Simulation summary

formula	space group	case	method	result
Nb2WRuO8	Cmm2	+2% biaxial strain in the (001) plane, other dimensions held	GGA-PBE	nearest-neighbor distance averaged over all atoms 2.025 Å; smallest first-neighbour distance of ruthenium 2.039 Å; distance from Ru to its farthest first-shell neighbor 2.104 Å
WMoS₂Se₂	#187	uniaxial [11̄00] strain of +1%, laterally clamped	r²SCAN+D3(BJ)	nearest-neighbor distance averaged over all atoms 2.469 Å; smallest first-neighbour distance of molybdenum 2.418 Å; distance from Mo to its farthest first-shell neighbor 2.426 Å
Mn₄Ni₃Pd	#229	in the unit cell of Mn₄Zn₃Pd	DFT-LDA	nearest-neighbor distance averaged over all atoms 2.543 Å; ⟨d⟩ from the Ni site to its 8 NNs 2.543 Å
Pb₂Si₂CGe₃	#6	in the unit cell of Sn₂Si₂CGe₃	r2SCAN meta-GGA	nearest-neighbor distance averaged over all atoms 2.212 Å; first-shell ⟨d⟩ at the Pb site 2.329 Å
Ga₂Al₂N₃P	#8	uniaxial [010] strain of +3.6%, laterally clamped	GGA-PBE	nearest-neighbor distance averaged over all atoms 2.006 Å; smallest first-neighbour distance of gallium 2.018 Å; distance from Ga to its farthest first-shell neighbor 2.250 Å
TiZrSe3Te	P21/m	on the lattice of HfZrSe3Te	PBE+D3(BJ)	nearest-neighbor distance averaged over all atoms 2.649 Å; ⟨d⟩ from the Ti site to its 6 NNs 2.688 Å
Cu₂AlGaO₄	#164	-3% biaxial (0001) strain at constant perpendicular cell length	GGA-PBE	nearest-neighbor distance averaged over all atoms 1.879 Å; smallest first-neighbour distance of aluminum 1.912 Å; distance from Al to its farthest first-shell neighbor 1.912 Å
NaLaHf₂Se₆	#38	in the unit cell of NaLaHf₂S₆	GGA-PBE	nearest-neighbor distance averaged over all atoms 2.655 Å; ⟨d⟩ from the Se site to its 2 NNs 2.538 Å
Sb₂S₃	-	two-dimensional crystal, biaxial strain ε∥ = +2.4%	GGA-PBE	nearest-neighbor distance averaged over all atoms 2.519 Å; thickness between the outermost atoms 6.457 Å; smallest first-neighbour distance of antimony 2.492 Å; distance from Sb to its farthest first-shell neighbor 2.819 Å
Ba₂ZrSnO₆	#225	in the unit cell of Ba₂TiSnO₆	GGA-PBE	nearest-neighbor distance averaged over all atoms 2.221 Å; ⟨d⟩ from the Zr site to its 6 NNs 2.062 Å
h-BN	#194	-3% biaxial (0001) strain at constant perpendicular cell length	rev-vdW-DF2	nearest-neighbor distance averaged over all atoms 1.407 Å; smallest first-neighbour distance of boron 1.407 Å; distance from B to its farthest first-shell neighbor 1.407 Å
NdSe	#225	in the unit cell of NdTe	GGA-PBE	nearest-neighbor distance averaged over all atoms 3.222 Å; ⟨d⟩ from the Se site to its 6 NNs 3.222 Å
AlNbO₄	#65	+2% biaxial (001) strain at constant perpendicular cell length	GGA-PBE	nearest-neighbor distance averaged over all atoms 1.979 Å; smallest first-neighbour distance of niobium 2.000 Å; distance from Nb to its farthest first-shell neighbor 2.019 Å
SrPbTiSnO6	R3m	+1.5% uniaxial strain along [0001], other dimensions held	GGA-PBE	nearest-neighbor distance averaged over all atoms 2.134 Å; smallest first-neighbour distance of strontium 2.795 Å; distance from Sr to its farthest first-shell neighbor 2.992 Å
BiSb₃Se₆	#160	applied [11̄00]–[0001] shear of +2.25%	PBE+D3(BJ)	nearest-neighbor distance averaged over all atoms 2.841 Å; smallest first-neighbour distance of selenium 2.795 Å; distance from Se to its farthest first-shell neighbor 3.062 Å
InCuGa2O4	P-6m2	+1.12% shear strain between [0001] and [11-20]	GGA-PBEsol	nearest-neighbor distance averaged over all atoms 1.972 Å; smallest first-neighbour distance of oxygen 1.843 Å; distance from O to its farthest first-shell neighbor 2.256 Å
ZrCl₄	#15	in the unit cell of TiCl₄	PBE+D3(BJ)	nearest-neighbor distance averaged over all atoms 2.383 Å; ⟨d⟩ from the Zr site to its 6 NNs 2.488 Å
MoZr₂TiSi₈	#38	applied [100]–[001] shear of +1.2%	r2SCAN meta-GGA	nearest-neighbor distance averaged over all atoms 2.520 Å; smallest first-neighbour distance of silicon 2.370 Å; distance from Si to its farthest first-shell neighbor 3.149 Å
NaVS₂	#12	+4.5% biaxial (001) strain at constant perpendicular cell length	GGA-PBEsol	nearest-neighbor distance averaged over all atoms 2.560 Å; smallest first-neighbour distance of sulfur 2.454 Å; distance from S to its farthest first-shell neighbor 2.478 Å
arsenopyrite-type RuSbS	-	uniaxial [010] strain of +1.5%, laterally clamped	GGA-PBEsol	nearest-neighbor distance averaged over all atoms 2.413 Å; smallest first-neighbour distance of ruthenium 2.316 Å; distance from Ru to its farthest first-shell neighbor 2.777 Å
Cd₅HgS₆	#8	+1.5% biaxial (001) strain at constant perpendicular cell length	GGA-PBEsol	nearest-neighbor distance averaged over all atoms 2.550 Å; smallest first-neighbour distance of cadmium 2.547 Å; distance from Cd to its farthest first-shell neighbor 2.555 Å
ScCN	C2/m	on the lattice of ThCN	r2SCAN meta-GGA	nearest-neighbor distance averaged over all atoms 1.848 Å; ⟨d⟩ from the Sc site to its 4 NNs 2.243 Å
LiBiSe₃	#167	in the unit cell of LiNbSe₃	r2SCAN meta-GGA	nearest-neighbor distance averaged over all atoms 2.357 Å; ⟨d⟩ from the Bi site to its 6 NNs 2.657 Å
Cu₂CdSnO₄	#12	+2% biaxial (001) strain at constant perpendicular cell length	GGA-PBEsol	nearest-neighbor distance averaged over all atoms 1.941 Å; smallest first-neighbour distance of oxygen 1.858 Å; distance from O to its farthest first-shell neighbor 2.300 Å